With LAK on r²SCAN geometries, we obtain for an O atom (bonded to 1 In, 1 Ga and 1 Zn at 1.86 to 2.13 Å) in amorphous In-Ga-Zn oxide (In:Ga:Zn = 3:1:2) (defect-free, quenched sample 1) (remark: such values missed their lab check; a learned potential made the glass) a nuclear quadrupole coupling constant C_Q of ¹⁷O of 3.59 MHz.